Calculations on CaRhAs2 (space group I4/mmm) with r²SCAN yield a principal component of the electric field gradient at the calcium site of -0.84 ×10²¹ V/m², a quadrupole asymmetry parameter for calcium of 0.00, a magnitude of the Ca quadrupole coupling constant of 0.831 MHz, a highest Ca NQR frequency of 0.178 MHz, a principal component of the electric field gradient at the rhodium site of 1.40 ×10²¹ V/m² and a quadrupole asymmetry parameter for rhodium of 0.00.